DFT results

r2SCAN run on Pd4Cu3Ge (I4/mmm), (001) in-plane biaxial strain of +2.4%, no out-of-plane cell relaxation finished: mean distance to the nearest neighbour = 2.633 Å, shortest distance from Ge to its first shell of neighbours = 2.634 Å, longest distance from Ge to its first shell of neighbours = 3.130 Å
PBEsol run on W6PtNi (P4/mmm) finished: volume = 14.9 Å³ per atom